DFT results

We ran HSEsol on Mn₂Au₃Cu (space group P4/mmm) (remark: doubtful: it relaxed to a cell whose proportions differ from the given one's by over 8%) and found that its calculated energy gap is 0.0 eV.